Relaxed structures from a DFT study of Be on Si's site at the C core of the basal 90° Shockley partial in SiC (P63mc)

They can include metastable forms and reference structures, such as a clean host or a free molecule. Learned potentials proposed many of the starting structures, and made any amorphous part.

The defect in the dipole's cell (BeC448Si447, charge -1, net moment 1 μB), relaxed in r2SCAN:
896
Lattice="19.5527 -20.1928 -1.5565 17.7566 20.1928 1.5522 0 0 12.3107" pbc="T T T"
Si 8.939 -2.415 -0.15
C 8.884 -5.507 -0.057
C 17.579 -17.964 -0.011
Si 19.371 -17.341 -0.006
C 19.455 -15.448 -0.008
Si 15.94 -14.793 -0.009
Si 21.245 -14.823 -0.008
C 15.97 -12.903 -0.01
C 21.284 -12.92 -0.011
Si 14.206 -12.272 -0.01
Si 19.513 -12.286 -0.01
Si 24.855 -12.311 -0.018
C 14.204 -10.399 -0.012
C 19.52 -10.394 -0.011
C 24.866 -10.398 -0.013
Si 12.428 -9.786 -0.013
Si 17.742 -9.762 -0.011
Si 23.084 -9.755 -0.011
Si 28.434 -9.762 -0.015
C 12.41 -7.914 -0.018
C 17.72 -7.871 -0.011
C 23.076 -7.844 -0.01
C 28.442 -7.83 -0.009
Si 8.881 -7.354 -0.032
Si 14.167 -7.273 -0.014
Si 19.488 -7.238 -0.01
Si 24.858 -7.198 -0.009
Si 30.234 -7.206 -0.016
C 14.123 -5.396 -0.014
C 19.435 -5.349 -0.01
C 24.829 -5.285 -0.004
C 30.26 -5.287 -0.02
Si 10.641 -4.888 -0.016
Si 5.407 -4.815 -0.015
Si 15.867 -4.739 -0.012
Si 21.199 -4.704 -0.01
Si 32.081 -4.689 -0.01
Si 26.618 -4.618 0.031
C 10.634 -3.062 -0.005
C 5.486 -2.929 -0.011
C 15.762 -2.85 -0.008
C 21.086 -2.81 -0.013
C 32.163 -2.782 -0.015
Si 3.788 -2.239 0.017
Si 13.969 -2.24 -0.01
Si 19.263 -2.195 -0.01
Si 24.641 -2.115 0.011
Si 30.375 -2.107 -0.028
C 13.76 -0.357 0.004
C 19.059 -0.31 -0.005
C 36.011 -0.303 -0.003
C 26.564 -2.683 0.091
C 4.052 -0.347 0.077
Si 5.933 0.24 0.131
Si 11.971 0.26 0.077
Si 27.17 0.538 0.371
Si 9.379 0.207 1.256
C 8.054 -3.045 1.389
Si 25.079 0.535 1.403
C 8.963 2.099 1.431
C 20.232 -17.979 1.537
C 22.12 -15.466 1.532
C 16.807 -15.431 1.529
Si 23.923 -14.852 1.525
Si 18.585 -14.806 1.529
C 13.326 -12.881 1.529
C 18.623 -12.911 1.528
C 23.954 -12.939 1.523
Si 16.857 -12.278 1.528
Si 22.18 -12.295 1.527
C 11.549 -10.409 1.527
C 16.859 -10.395 1.527
C 22.191 -10.394 1.528
C 27.54 -10.408 1.523
Si 9.772 -9.806 1.526
Si 15.083 -9.771 1.527
Si 20.408 -9.76 1.528
Si 25.761 -9.755 1.526
C 9.763 -7.944 1.514
C 15.06 -7.888 1.524
C 20.391 -7.861 1.529
C 25.762 -7.831 1.53
Si 11.528 -7.322 1.528
Si 16.821 -7.251 1.527
Si 22.166 -7.224 1.529
Si 27.549 -7.188 1.535
C 6.25 -5.463 1.522
C 11.506 -5.465 1.531
C 16.769 -5.367 1.527
C 22.118 -5.33 1.53
C 27.557 -5.267 1.547
Si 8.023 -4.887 1.47
Si 13.236 -4.777 1.527
Si 18.522 -4.722 1.528
Si 23.891 -4.675 1.533
Si 29.384 -4.655 1.533
C 2.886 -2.872 1.547
C 13.158 -2.889 1.535
C 18.408 -2.83 1.529
C 23.776 -2.781 1.535
C 29.455 -2.758 1.534
Si 6.364 -2.362 1.54
Si 11.383 -2.3 1.526
Si 16.6 -2.212 1.532
Si 21.937 -2.174 1.53
Si 33.117 -2.172 1.529
C 16.385 -0.328 1.547
C 21.695 -0.292 1.528
C 33.36 -0.279 1.503
Si 19.894 0.329 1.535
Si 35.162 0.337 1.527
Si 29.926 0.396 1.525
C 14.381 2.182 1.542
C 19.727 2.222 1.538
Si 5.186 2.794 1.55
Si 10.753 2.759 1.514
Si 16.152 2.821 1.539
Si 21.469 2.865 1.537
Si 31.859 2.896 1.545
C 5.25 4.697 1.539
C 10.688 4.662 1.53
C 16.068 4.714 1.539
C 21.397 4.75 1.544
C 31.922 4.781 1.545
Si 7.061 5.305 1.51
Si 12.471 5.314 1.535
Si 17.837 5.355 1.54
Si 28.427 5.459 1.549
C 7.078 7.229 1.527
C 12.444 7.228 1.539
C 17.799 7.252 1.542
C 23.119 7.282 1.548
C 28.426 7.323 1.544
Si 10.655 7.852 1.536
Si 16.012 7.869 1.541
Si 21.341 7.887 1.545
Si 26.651 7.916 1.549
C 10.658 9.774 1.541
C 16.007 9.766 1.544
C 21.328 9.764 1.544
C 26.644 9.776 1.54
Si 14.229 10.402 1.543
Si 19.557 10.396 1.544
Si 24.867 10.382 1.542
C 24.864 12.248 1.538
C 14.251 12.31 1.547
C 19.571 12.287 1.546
Si 16.04 12.93 1.548
Si 21.346 12.898 1.545
C 21.387 14.779 1.547
Si 27.661 -2.092 1.608
C 11.143 -0.407 1.615
C 1.343 -0.316 1.555
Si 3.152 0.302 1.574
Si 14.557 0.288 1.565
C 3.353 2.194 1.556
C 30.084 2.289 1.559
C 24.912 2.387 1.551
Si 26.663 2.992 1.602
C 26.666 4.847 1.574
Si 23.147 5.404 1.551
C 16.095 14.825 1.551
Si 17.891 15.45 1.552
C 18.003 17.347 1.559
Si 16.256 17.995 1.555
C 28.156 -0.238 1.738
C 6.737 -0.528 1.771
C 8.26 -0.533 2.507
Si 8.802 -2.36 2.923
C 8.877 -5.485 3.028
Si 24.683 -2.119 3.043
C 24.413 -0.236 2.999
C 30.82 -0.248 3.016
Si 22.556 0.361 3.046
Si 7.944 2.721 2.983
C 7.954 4.644 3.031
C 17.575 -17.963 3.068
Si 19.368 -17.34 3.073
C 19.453 -15.447 3.069
Si 15.95 -14.78 3.069
Si 21.243 -14.822 3.069
C 15.977 -12.895 3.068
C 21.282 -12.919 3.066
Si 14.209 -12.274 3.069
Si 19.511 -12.286 3.068
Si 24.857 -12.312 3.06
C 14.207 -10.402 3.067
C 19.519 -10.394 3.067
C 24.867 -10.399 3.065
Si 12.431 -9.792 3.066
Si 17.741 -9.763 3.067
Si 23.085 -9.756 3.066
Si 28.433 -9.76 3.065
C 12.417 -7.926 3.061
C 17.718 -7.872 3.066
C 23.076 -7.844 3.067
C 28.442 -7.83 3.074
Si 8.882 -7.341 3.05
Si 14.171 -7.277 3.062
Si 19.487 -7.239 3.067
Si 24.858 -7.199 3.068
Si 30.235 -7.206 3.076
C 14.13 -5.402 3.061
C 19.433 -5.35 3.068
C 24.832 -5.289 3.069
C 30.262 -5.288 3.085
Si 5.407 -4.82 3.072
Si 10.616 -4.828 3.052
Si 15.87 -4.741 3.067
Si 21.197 -4.706 3.068
Si 32.087 -4.696 3.076
Si 26.621 -4.62 3.076
C 5.489 -2.943 3.085
C 10.569 -2.937 3.058
C 15.767 -2.85 3.072
C 21.079 -2.815 3.067
C 32.182 -2.801 3.08
C 26.572 -2.688 3.078
Si 3.782 -2.248 3.089
Si 13.973 -2.241 3.08
Si 19.259 -2.197 3.069
Si 30.413 -2.111 3.071
C 13.699 -0.361 3.131
C 3.969 -0.35 3.117
C 19.046 -0.313 3.066
C 36 -0.301 3.078
Si 0.504 0.322 3.098
Si 17.242 0.312 3.076
Si 32.564 0.362 3.054
C 6.067 2.131 3.075
C 11.663 2.126 3.086
C 17.072 2.206 3.075
C 22.357 2.247 3.079
C 32.711 2.256 3.078
C 27.528 2.378 3.149
Si 2.49 2.83 3.097
Si 13.454 2.783 3.085
Si 18.824 2.843 3.074
Si 24.071 2.93 3.1
Si 34.486 2.872 3.079
Si 29.277 3 3.094
C 13.378 4.684 3.077
C 18.742 4.731 3.078
C 24.032 4.801 3.101
C 29.301 4.852 3.084
Si 9.761 5.279 3.065
Si 15.157 5.335 3.079
Si 20.5 5.373 3.081
Si 25.783 5.445 3.108
Si 31.071 5.438 3.083
C 9.758 7.21 3.074
C 15.123 7.241 3.08
C 20.464 7.263 3.083
C 25.77 7.311 3.092
Si 7.979 7.862 3.07
Si 13.333 7.86 3.08
Si 18.683 7.878 3.081
Si 23.994 7.903 3.087
Si 29.311 7.921 3.083
C 13.332 9.769 3.083
C 18.672 9.766 3.082
C 23.983 9.769 3.082
Si 11.553 10.419 3.081
Si 16.898 10.399 3.083
Si 22.21 10.389 3.083
C 11.568 12.345 3.085
C 16.918 12.298 3.086
C 22.214 12.268 3.083
Si 18.699 12.918 3.086
Si 23.988 12.865 3.078
Si 13.366 12.951 3.085
C 18.752 14.808 3.09
C 13.411 14.853 3.087
Si 20.538 15.427 3.089
Si 15.222 15.468 3.089
C 15.327 17.367 3.091
Si 18.91 17.98 3.099
Si 5.765 0.239 3.159
Si 11.816 0.224 3.2
Si 27.876 0.565 3.444
Si 8.335 0.211 4.315
C 8.053 -3.01 4.51
Si 29.97 0.541 4.474
C 8.795 2.082 4.511
C 20.23 -17.977 4.611
Si 22.039 -17.359 4.616
C 22.12 -15.463 4.607
C 16.805 -15.433 4.608
Si 23.922 -14.85 4.601
Si 18.585 -14.808 4.609
C 13.323 -12.888 4.608
C 18.623 -12.912 4.607
C 23.954 -12.938 4.599
Si 16.857 -12.278 4.608
Si 22.18 -12.295 4.604
C 11.55 -10.41 4.605
C 16.859 -10.395 4.607
C 22.191 -10.394 4.605
C 27.538 -10.408 4.6
Si 9.773 -9.808 4.601
Si 15.083 -9.77 4.605
Si 20.409 -9.759 4.606
Si 25.761 -9.754 4.604
C 9.765 -7.947 4.588
C 15.061 -7.888 4.604
C 20.392 -7.859 4.606
C 25.76 -7.829 4.608
Si 11.528 -7.318 4.591
Si 16.822 -7.251 4.605
Si 22.169 -7.222 4.606
Si 27.544 -7.179 4.613
C 6.255 -5.464 4.603
C 11.506 -5.457 4.584
C 16.77 -5.369 4.606
C 22.125 -5.324 4.606
C 27.534 -5.243 4.626
Si 8.02 -4.868 4.564
Si 13.245 -4.791 4.602
Si 18.523 -4.723 4.607
Si 23.902 -4.668 4.606
Si 29.339 -4.604 4.61
C 2.887 -2.866 4.628
C 13.18 -2.914 4.608
C 18.411 -2.832 4.608
C 23.81 -2.766 4.597
C 29.337 -2.629 4.606
Si 11.41 -2.358 4.63
Si 6.375 -2.299 4.62
Si 16.608 -2.213 4.612
Si 21.949 -2.172 4.599
Si 33.128 -2.173 4.611
C 1.358 -0.316 4.646
C 16.411 -0.328 4.614
C 21.697 -0.292 4.575
C 33.361 -0.281 4.609
Si 14.596 0.288 4.633
Si 19.894 0.329 4.594
Si 35.159 0.338 4.62
Si 25.119 0.387 4.599
C 3.367 2.189 4.64
C 14.401 2.183 4.615
C 19.723 2.221 4.611
C 24.959 2.285 4.632
C 30.142 2.392 4.623
Si 10.69 2.684 4.605
Si 5.206 2.781 4.636
Si 16.161 2.824 4.616
Si 21.462 2.865 4.614
Si 31.892 2.938 4.619
C 10.655 4.623 4.609
C 5.257 4.687 4.62
C 16.074 4.716 4.616
C 21.395 4.751 4.62
C 26.664 4.834 4.65
C 31.941 4.81 4.62
Si 7.067 5.293 4.593
Si 12.453 5.295 4.615
Si 17.84 5.356 4.618
Si 23.141 5.416 4.627
Si 28.426 5.449 4.632
C 7.08 7.223 4.606
C 12.436 7.218 4.616
C 17.8 7.253 4.62
C 23.115 7.29 4.625
C 28.427 7.316 4.624
Si 10.653 7.855 4.614
Si 16.014 7.87 4.619
Si 21.339 7.89 4.622
Si 26.652 7.915 4.628
C 10.658 9.775 4.618
C 16.007 9.767 4.621
C 21.327 9.766 4.622
C 26.643 9.774 4.618
Si 14.23 10.405 4.621
Si 19.556 10.396 4.622
Si 24.868 10.384 4.62
C 14.251 12.313 4.623
C 19.57 12.286 4.624
C 24.866 12.253 4.616
Si 16.04 12.931 4.625
Si 21.345 12.897 4.623
C 16.094 14.826 4.627
C 21.385 14.777 4.626
Si 17.891 15.451 4.629
C 18.002 17.35 4.636
Si 16.252 17.996 4.633
Si 27.38 -2.064 4.674
C 6.585 -0.404 4.703
Si 3.18 0.298 4.674
Si 26.669 2.973 4.676
C 11.021 -0.53 4.83
C 26.895 -0.232 4.799
C 9.481 -0.555 5.519
Si 8.981 -2.38 5.979
C 17.579 -17.964 6.144
Si 19.371 -17.341 6.15
C 19.455 -15.448 6.148
Si 15.94 -14.793 6.146
Si 21.245 -14.823 6.147
C 15.97 -12.903 6.145
C 21.284 -12.92 6.144
Si 14.206 -12.272 6.145
Si 19.513 -12.286 6.145
Si 24.856 -12.311 6.138
C 14.205 -10.399 6.144
C 19.52 -10.394 6.144
C 24.866 -10.398 6.142
Si 12.429 -9.787 6.143
Si 17.742 -9.762 6.145
Si 23.084 -9.755 6.144
Si 28.434 -9.761 6.14
C 12.411 -7.915 6.138
C 17.72 -7.871 6.144
C 23.076 -7.844 6.145
C 28.442 -7.83 6.147
Si 8.884 -7.351 6.124
Si 14.169 -7.276 6.144
Si 19.488 -7.238 6.145
Si 24.857 -7.198 6.147
Si 30.234 -7.206 6.139
C 8.889 -5.505 6.098
C 14.128 -5.402 6.145
C 19.436 -5.35 6.145
C 30.26 -5.287 6.135
Si 10.645 -4.877 6.14
Si 5.408 -4.812 6.14
Si 15.872 -4.742 6.147
Si 21.2 -4.705 6.145
Si 32.081 -4.689 6.145
C 5.486 -2.927 6.146
C 21.088 -2.81 6.141
C 32.163 -2.782 6.141
Si 19.266 -2.196 6.145
Si 30.375 -2.107 6.128
C 19.067 -0.311 6.143
C 24.235 -0.261 6.102
C 30.642 -0.215 6.08
Si 22.489 0.351 6.126
Si 32.497 0.372 6.126
C 11.692 2.125 6.136
C 22.347 2.246 6.149
Si 7.964 2.717 6.105
C 7.96 4.645 6.129
Si 9.763 5.283 6.146
Si 7.98 7.862 6.148
C 24.829 -5.285 6.152
Si 26.618 -4.618 6.186
C 10.656 -3.053 6.152
C 15.775 -2.855 6.15
C 26.564 -2.683 6.247
Si 3.788 -2.238 6.173
Si 13.986 -2.245 6.156
Si 24.641 -2.115 6.166
C 13.795 -0.363 6.169
C 4.051 -0.346 6.235
C 36.01 -0.302 6.153
Si 11.988 0.221 6.234
Si 0.499 0.323 6.172
Si 17.251 0.312 6.155
C 6.1 2.14 6.192
C 17.073 2.206 6.155
C 32.699 2.258 6.157
C 27.516 2.354 6.227
Si 13.466 2.79 6.151
Si 18.825 2.841 6.154
Si 24.065 2.934 6.154
Si 29.269 2.948 6.177
Si 34.482 2.869 6.16
C 13.384 4.69 6.152
C 18.744 4.73 6.157
C 24.029 4.803 6.159
C 29.294 4.821 6.17
Si 15.16 5.337 6.155
Si 20.501 5.372 6.159
Si 25.783 5.443 6.181
Si 31.064 5.427 6.161
C 9.759 7.215 6.15
C 15.125 7.242 6.157
C 20.464 7.262 6.161
C 25.77 7.309 6.168
Si 13.334 7.859 6.155
Si 18.683 7.878 6.16
Si 23.994 7.903 6.164
Si 29.311 7.922 6.161
C 13.334 9.767 6.157
C 18.672 9.766 6.161
C 23.983 9.769 6.159
Si 11.556 10.414 6.159
Si 16.898 10.399 6.161
Si 22.211 10.389 6.16
C 11.574 12.334 6.163
C 16.918 12.299 6.163
C 22.216 12.269 6.161
Si 13.369 12.949 6.165
Si 18.699 12.919 6.164
Si 23.99 12.865 6.157
C 13.417 14.849 6.169
C 18.751 14.809 6.167
Si 20.538 15.43 6.168
Si 15.224 15.467 6.168
C 15.334 17.365 6.172
Si 18.912 17.981 6.18
Si 5.935 0.243 6.293
Si 27.17 0.538 6.526
Si 9.458 0.2 7.392
C 8.068 -3.029 7.523
Si 8.029 -4.875 7.616
Si 25.079 0.535 7.558
C 8.976 2.094 7.578
C 20.231 -17.979 7.692
C 22.12 -15.465 7.688
C 16.807 -15.431 7.684
Si 23.923 -14.852 7.681
Si 18.585 -14.806 7.685
C 13.326 -12.881 7.685
C 18.623 -12.911 7.684
C 23.954 -12.939 7.679
Si 16.857 -12.278 7.683
Si 22.18 -12.295 7.683
C 11.549 -10.41 7.683
C 16.859 -10.396 7.683
C 22.191 -10.394 7.683
C 27.54 -10.408 7.679
Si 9.773 -9.806 7.681
Si 15.083 -9.771 7.683
Si 20.408 -9.76 7.684
Si 25.761 -9.755 7.681
C 9.765 -7.943 7.67
C 15.061 -7.889 7.682
C 20.391 -7.861 7.684
C 25.762 -7.831 7.685
Si 11.529 -7.319 7.682
Si 16.822 -7.252 7.683
Si 22.166 -7.225 7.684
Si 27.549 -7.188 7.69
C 6.255 -5.458 7.676
C 11.508 -5.463 7.685
C 16.772 -5.37 7.684
C 22.118 -5.33 7.685
C 27.557 -5.267 7.702
Si 13.238 -4.772 7.683
Si 18.525 -4.723 7.684
Si 23.891 -4.675 7.688
Si 29.384 -4.655 7.689
C 2.885 -2.872 7.702
C 13.168 -2.891 7.691
C 18.416 -2.833 7.684
C 23.776 -2.781 7.69
C 29.455 -2.758 7.689
Si 6.374 -2.357 7.689
Si 11.405 -2.258 7.686
Si 16.611 -2.212 7.692
Si 21.937 -2.174 7.686
Si 33.117 -2.172 7.684
C 11.181 -0.409 7.746
C 1.342 -0.316 7.711
C 16.419 -0.329 7.693
C 21.695 -0.292 7.683
C 33.36 -0.279 7.658
Si 3.152 0.303 7.729
Si 14.591 0.279 7.732
Si 19.894 0.328 7.691
Si 35.162 0.338 7.682
Si 29.926 0.396 7.681
C 3.353 2.195 7.712
C 14.392 2.181 7.694
C 19.727 2.221 7.693
C 30.084 2.289 7.715
C 24.912 2.387 7.706
Si 5.186 2.795 7.706
Si 10.774 2.752 7.69
Si 16.151 2.821 7.694
Si 21.468 2.865 7.693
Si 31.858 2.896 7.701
C 5.25 4.697 7.695
C 10.688 4.668 7.679
C 16.072 4.716 7.694
C 21.397 4.75 7.699
C 26.666 4.847 7.729
C 31.922 4.781 7.7
Si 7.062 5.303 7.668
Si 12.471 5.314 7.694
Si 17.838 5.355 7.695
Si 23.147 5.404 7.706
Si 28.426 5.459 7.705
C 7.079 7.229 7.684
C 12.445 7.231 7.694
C 17.8 7.252 7.697
C 23.119 7.282 7.703
C 28.426 7.323 7.699
Si 10.656 7.853 7.692
Si 16.013 7.87 7.697
Si 21.342 7.887 7.7
Si 26.651 7.916 7.705
C 10.658 9.775 7.697
C 16.007 9.767 7.699
C 21.329 9.765 7.699
C 26.644 9.776 7.696
Si 14.229 10.402 7.699
Si 19.557 10.396 7.7
Si 24.867 10.383 7.697
C 24.866 12.25 7.694
C 14.251 12.31 7.703
C 19.571 12.287 7.702
Si 16.04 12.93 7.703
Si 21.347 12.899 7.7
C 16.095 14.825 7.707
C 21.387 14.78 7.703
Si 17.891 15.45 7.708
C 18.002 17.347 7.715
Si 16.255 17.995 7.711
Si 27.661 -2.092 7.763
Si 26.663 2.992 7.758
C 6.75 -0.524 7.926
C 28.156 -0.238 7.893
C 8.287 -0.529 8.641
Be 12.066 0.345 9.029
Si 8.808 -2.357 9.064
Si 7.956 2.706 9.132
C 17.575 -17.963 9.224
Si 19.367 -17.34 9.228
C 19.453 -15.447 9.225
Si 15.95 -14.78 9.224
Si 21.243 -14.822 9.224
C 15.977 -12.895 9.224
C 21.282 -12.92 9.222
Si 14.209 -12.274 9.225
Si 19.511 -12.286 9.223
Si 24.858 -12.313 9.215
C 14.206 -10.402 9.223
C 19.52 -10.394 9.223
C 24.867 -10.399 9.22
Si 12.432 -9.791 9.221
Si 17.741 -9.763 9.223
Si 23.085 -9.756 9.222
Si 28.434 -9.761 9.22
C 12.417 -7.924 9.216
C 17.719 -7.872 9.223
C 23.076 -7.845 9.223
C 28.442 -7.83 9.23
Si 8.882 -7.338 9.203
Si 14.171 -7.274 9.219
Si 19.487 -7.239 9.223
Si 24.858 -7.199 9.224
Si 30.234 -7.206 9.231
C 8.876 -5.481 9.178
C 14.13 -5.399 9.219
C 19.434 -5.351 9.224
C 24.832 -5.289 9.224
C 30.262 -5.288 9.24
Si 5.408 -4.819 9.225
Si 10.616 -4.824 9.201
Si 15.872 -4.738 9.223
Si 21.197 -4.707 9.224
Si 32.087 -4.696 9.231
Si 26.621 -4.62 9.231
C 5.492 -2.943 9.234
C 10.566 -2.935 9.196
C 15.773 -2.855 9.227
C 21.081 -2.815 9.224
C 32.182 -2.801 9.236
C 26.572 -2.687 9.234
Si 3.784 -2.248 9.241
Si 13.982 -2.209 9.224
Si 19.261 -2.197 9.226
Si 24.682 -2.119 9.199
Si 30.413 -2.111 9.226
C 19.051 -0.314 9.224
C 36 -0.301 9.234
C 24.412 -0.237 9.155
C 30.82 -0.248 9.171
Si 17.245 0.31 9.235
Si 22.554 0.36 9.202
Si 32.564 0.362 9.209
C 6.07 2.129 9.229
C 11.68 2.132 9.219
C 17.072 2.206 9.231
C 22.356 2.247 9.235
C 32.711 2.256 9.234
Si 13.433 2.771 9.236
Si 18.822 2.842 9.23
Si 34.486 2.872 9.234
Si 29.277 3 9.249
C 7.958 4.636 9.186
C 13.387 4.689 9.23
C 18.743 4.731 9.234
C 29.301 4.852 9.239
Si 9.767 5.274 9.219
Si 15.156 5.336 9.234
Si 20.5 5.373 9.237
Si 31.071 5.438 9.239
C 9.759 7.21 9.23
C 15.126 7.243 9.236
C 20.464 7.263 9.238
C 25.77 7.311 9.247
Si 7.981 7.861 9.226
Si 13.334 7.859 9.235
Si 18.683 7.878 9.237
Si 23.994 7.904 9.242
Si 29.311 7.921 9.239
C 13.333 9.769 9.238
C 18.672 9.766 9.238
C 23.983 9.769 9.237
Si 11.553 10.419 9.237
Si 16.898 10.399 9.238
Si 22.211 10.39 9.238
C 11.568 12.345 9.241
C 16.918 12.298 9.241
C 22.216 12.27 9.238
Si 18.699 12.918 9.241
Si 23.99 12.869 9.232
Si 13.366 12.951 9.24
C 18.752 14.808 9.245
C 13.411 14.853 9.242
Si 20.538 15.427 9.244
Si 15.221 15.468 9.245
C 15.327 17.367 9.247
C 3.971 -0.35 9.27
C 13.765 -0.366 9.253
Si 5.769 0.239 9.308
Si 0.504 0.322 9.253
C 27.528 2.378 9.304
Si 2.489 2.83 9.253
Si 24.071 2.929 9.256
C 24.032 4.801 9.256
Si 25.783 5.445 9.263
Si 18.91 17.98 9.254
Si 27.876 0.565 9.599
Si 8.342 0.201 10.47
Si 29.97 0.541 10.629
C 9.765 -7.945 10.742
Si 11.527 -7.316 10.745
C 11.502 -5.454 10.737
Si 8.019 -4.87 10.715
C 8.051 -3.012 10.658
C 21.695 -0.292 10.733
C 8.803 2.064 10.669
Si 10.715 2.652 10.713
Si 7.069 5.289 10.745
C 20.23 -17.978 10.766
Si 22.039 -17.359 10.77
C 22.12 -15.464 10.762
C 16.805 -15.433 10.763
Si 23.922 -14.851 10.755
Si 18.585 -14.808 10.765
C 13.323 -12.888 10.763
C 18.623 -12.911 10.763
C 23.954 -12.938 10.754
Si 16.857 -12.278 10.763
Si 22.18 -12.295 10.759
C 11.55 -10.409 10.76
C 16.859 -10.395 10.762
C 22.191 -10.394 10.761
C 27.539 -10.409 10.755
Si 9.773 -9.806 10.756
Si 15.083 -9.769 10.761
Si 20.409 -9.759 10.761
Si 25.761 -9.754 10.759
C 15.06 -7.887 10.759
C 20.392 -7.859 10.762
C 25.761 -7.829 10.763
Si 16.822 -7.251 10.761
Si 22.169 -7.222 10.762
Si 27.544 -7.179 10.769
C 6.254 -5.465 10.757
C 16.77 -5.369 10.763
C 22.125 -5.324 10.763
C 27.534 -5.243 10.781
Si 13.239 -4.776 10.752
Si 18.522 -4.722 10.763
Si 23.902 -4.668 10.761
Si 29.339 -4.604 10.765
C 2.889 -2.866 10.782
C 13.159 -2.892 10.754
C 18.41 -2.832 10.766
C 23.81 -2.766 10.753
C 29.337 -2.629 10.762
Si 6.373 -2.301 10.77
Si 11.38 -2.349 10.756
Si 16.605 -2.209 10.764
Si 21.948 -2.172 10.756
Si 33.128 -2.173 10.766
Si 27.38 -2.064 10.829
C 1.359 -0.317 10.8
C 16.41 -0.326 10.778
C 33.361 -0.281 10.764
Si 3.181 0.297 10.827
Si 14.577 0.288 10.754
Si 19.891 0.328 10.754
Si 35.159 0.338 10.775
Si 25.119 0.387 10.754
C 3.368 2.188 10.795
C 14.399 2.186 10.77
C 19.721 2.221 10.768
C 24.959 2.285 10.787
C 30.142 2.392 10.778
Si 5.207 2.779 10.788
Si 16.155 2.822 10.769
Si 21.461 2.865 10.77
Si 31.892 2.938 10.775
Si 26.669 2.973 10.831
C 10.657 4.614 10.762
C 5.258 4.686 10.775
C 16.075 4.716 10.771
C 21.394 4.751 10.775
C 26.664 4.834 10.805
C 31.941 4.81 10.776
Si 12.453 5.29 10.762
Si 17.839 5.356 10.773
Si 23.14 5.416 10.782
Si 28.426 5.449 10.788
C 7.081 7.221 10.761
C 12.437 7.217 10.771
C 17.801 7.253 10.775
C 23.115 7.29 10.78
C 28.426 7.316 10.78
Si 10.654 7.852 10.769
Si 16.014 7.871 10.774
Si 21.339 7.89 10.777
Si 26.651 7.915 10.783
C 10.658 9.774 10.774
C 16.008 9.767 10.777
C 21.327 9.767 10.777
C 26.643 9.774 10.773
Si 14.23 10.404 10.776
Si 19.556 10.396 10.777
Si 24.868 10.385 10.774
C 14.251 12.313 10.779
C 19.57 12.286 10.779
C 24.866 12.254 10.77
Si 16.04 12.931 10.78
Si 21.345 12.897 10.778
C 16.094 14.826 10.783
C 21.386 14.778 10.781
Si 17.891 15.451 10.785
C 18.002 17.35 10.792
Si 16.252 17.996 10.788
C 6.586 -0.407 10.85
C 26.895 -0.232 10.954
C 10.848 -0.623 11.228
C 9.41 -0.588 11.781
C 30.642 -0.215 12.236
C 24.235 -0.261 12.258
Si 0.5 0.323 12.326
Si 17.238 0.313 12.312
Si 22.49 0.351 12.282
Si 32.497 0.372 12.282
C 6.101 2.138 12.345
C 11.688 2.135 12.293
C 17.07 2.206 12.313
C 22.347 2.247 12.305
C 32.699 2.258 12.312
Si 7.963 2.716 12.25
Si 13.468 2.795 12.296
Si 18.823 2.841 12.31
Si 24.065 2.934 12.309
Si 29.269 2.948 12.332
Si 34.482 2.869 12.316
C 7.961 4.642 12.283
C 13.383 4.691 12.307
C 18.742 4.73 12.313
C 24.029 4.803 12.314
C 29.294 4.821 12.325
Si 9.766 5.276 12.293
Si 15.16 5.338 12.307
Si 20.5 5.372 12.315
Si 25.783 5.443 12.337
Si 31.064 5.427 12.317
C 9.76 7.21 12.306
C 15.125 7.242 12.312
C 20.464 7.262 12.316
C 25.77 7.31 12.324
Si 7.981 7.86 12.302
Si 13.334 7.858 12.308
Si 18.683 7.877 12.315
Si 23.994 7.903 12.319
Si 29.311 7.922 12.316
C 13.334 9.767 12.313
C 18.672 9.766 12.316
C 23.983 9.769 12.314
Si 11.555 10.414 12.314
Si 16.898 10.399 12.316
Si 22.21 10.389 12.315
C 11.574 12.333 12.319
C 16.918 12.299 12.319
C 22.215 12.268 12.316
Si 13.369 12.949 12.32
Si 18.699 12.919 12.319
Si 23.99 12.864 12.311
C 13.417 14.849 12.324
C 18.752 14.809 12.322
Si 20.538 15.43 12.322
Si 15.224 15.467 12.323
C 15.334 17.365 12.327
Si 18.913 17.98 12.334
C 27.516 2.354 12.383
